First-principles data

| compound | theory | remark | result |
|---|---|---|---|
| amorphous As25Ge7Se68 | r2SCAN+rVV10 | a learned potential made the glass | mass density 4.310 g cm⁻³; Young modulus 13.8 GPa; CN_avg 2.40; average nearest-neighbor bond length 2.406 Å; formation energy per atom -0.0559 eV atom⁻¹ |
| glassy iron-silicon-boron (64 at.% Fe, 10 at.% Si and 26 at.% B) | r²SCAN | a learned potential made the glass | mass density 6.858 g cm⁻³; CN_avg 11.8; average nearest-neighbor bond length 2.422 Å; formation energy per atom -0.0624 eV atom⁻¹ |
| Al31.2Zr7.3O61.5 glass | r2SCAN+rVV10 | a learned potential made the glass | mass density 3.791 g cm⁻³; Young modulus 163 GPa; mean number of nearest neighbours around a cation 5.00; average nearest-neighbor bond length 1.897 Å; formation energy per atom -3.31 eV atom⁻¹ |
| Si23.6La7.1Al4.6O64.7 glass | r2SCAN+rVV10 | a learned potential made the glass | mass density 3.232 g cm⁻³; Young modulus 69.3 GPa; mean number of nearest neighbours around a cation 4.56; average nearest-neighbor bond length 1.910 Å; formation energy per atom -3.17 eV atom⁻¹ |
| amorphous Al54B25Si16Sr5 oxide | r2SCAN+rVV10 | a learned potential made the glass | mass density 2.750 g cm⁻³; Young modulus 91.0 GPa; mean number of nearest neighbours around a cation 4.20; average nearest-neighbor bond length 1.767 Å; formation energy per atom -3.01 eV atom⁻¹ |
| Ti17.5Al10.5Hf7O64.9 glass | r2SCAN+rVV10 | a learned potential made the glass | mass density 5.056 g cm⁻³; Young modulus 144 GPa; mean number of nearest neighbours around a cation 5.57; average nearest-neighbor bond length 1.947 Å; formation energy per atom -3.37 eV atom⁻¹ |
| Sn22Si8.5In3.4O66.1 glass | r2SCAN+rVV10 | a learned potential made the glass | mass density 5.572 g cm⁻³; Young modulus 108 GPa; mean number of nearest neighbours around a cation 5.34; average nearest-neighbor bond length 1.991 Å; formation energy per atom -2.01 eV atom⁻¹ |
| glassy copper-titanium (74 at.% Cu and 26 at.% Ti) | r²SCAN | a learned potential made the glass | mass density 7.563 g cm⁻³; CN_avg 12.2; average nearest-neighbor bond length 2.634 Å; formation energy per atom 0.0275 eV atom⁻¹ |
| Ga16.9Zn16.9In9.5O56.6 glass | r2SCAN+rVV10 | a learned potential made the glass | mass density 5.681 g cm⁻³; Young modulus 96.2 GPa; mean number of nearest neighbours around a cation 4.59; average nearest-neighbor bond length 1.987 Å; formation energy per atom -1.79 eV atom⁻¹ |
| germanium-tellurium glass (17 at.% Ge and 83 at.% Te) | r2SCAN+rVV10 | a learned potential made the glass | mass density 5.494 g cm⁻³; Young modulus 19.0 GPa; CN_avg 2.50; average nearest-neighbor bond length 2.744 Å; formation energy per atom 0.0920 eV atom⁻¹ |
| In29.8Zn12.8O57.4 glass | r2SCAN+rVV10 | a learned potential made the glass | mass density 6.663 g cm⁻³; Young modulus 108 GPa; mean number of nearest neighbours around a cation 5.23; average nearest-neighbor bond length 2.117 Å; formation energy per atom -1.72 eV atom⁻¹ |
| germanium-arsenic-tellurium glass (11 at.% Ge, 16 at.% As and 73 at.% Te) | r2SCAN+rVV10 | a learned potential made the glass | mass density 5.486 g cm⁻³; Young modulus 20.0 GPa; CN_avg 2.48; average nearest-neighbor bond length 2.700 Å; formation energy per atom 0.0949 eV atom⁻¹ |
| Al25.6B14.4O60 glass | r2SCAN+rVV10 | a learned potential made the glass | mass density 2.779 g cm⁻³; Young modulus 118 GPa; mean number of nearest neighbours around a cation 4.11; average nearest-neighbor bond length 1.699 Å; formation energy per atom -2.96 eV atom⁻¹ |
| Al26.3Hf15.4O34.4N23.9 glass | r2SCAN+rVV10 | a learned potential made the glass | mass density 6.121 g cm⁻³; Young modulus 173 GPa; mean number of nearest neighbours around a cation 4.90; average nearest-neighbor bond length 1.975 Å; formation energy per atom -2.56 eV atom⁻¹ |
| Si25.9Zn11.1O63 glass | r2SCAN+rVV10 | a learned potential made the glass | mass density 2.889 g cm⁻³; Young modulus 59.8 GPa; mean number of nearest neighbours around a cation 3.94; average nearest-neighbor bond length 1.721 Å; formation energy per atom -2.62 eV atom⁻¹ |
| Hf25.4Mg4.6Si3.2Al2.1O64.8 glass | r2SCAN+rVV10 | a learned potential made the glass | mass density 8.016 g cm⁻³; Young modulus 144 GPa; mean number of nearest neighbours around a cation 5.88; average nearest-neighbor bond length 2.056 Å; formation energy per atom -3.55 eV atom⁻¹ |